compound & case & theory & remark & change in the electrostatic potential step (vacuum above minus below) [mV] & switchable 2D polarization (half the magnitude of the change in the vertical dipole per area) [pC/m] \\
\hline
a bilayer of GaSe-type Ga2SSe (S-Ga-Ga-Se from the bottom) on PtSe2 sliding from AbC AbbA to AbC BccB stacking & sites lettered from the bottom, anions in capitals, strained to a common lattice & HSE06-D3(BJ) on r²SCAN+rVV10 geometries & not checked against measurements & -71.4 & 0.316 \\